Computed values

| Crystal | Symmetry | Method | Remark | Softest optical mode frequency at q = 0 (negative if unstable) [cm-1] |
|---|---|---|---|---|
| Co2PtNi | I4/mmm | EAM (force field) | - | 147.7 |
| Sc4TiAs5 | I4/m | DFT-PBEsol | - | 108.4 |
| Mo4Cr3 | I4/mmm | PET-OMat-S (machine-learned potential) | - | 81.27 |
| SrAuBiSe3 | P2_1/m | DFT-PBEsol | - | 18.81 |
| LaCuZnGa2 | I-4m2 | PET-MAD-S 1.6 (machine-learned potential) | - | 41.16 |
| Zr5TiZn6 | Cmmm | SevenNet-0 (machine-learned potential) | doubtful: it relaxed to a cell whose proportions differ from the given one's by over 8% | 47.74 |
| IrCuO4 | I4_1md | MACE-MPA-0 (machine-learned potential) | - | 84.94 |
| K3CrH6 | Fm-3m | DFT-PBEsol | - | 15.12 |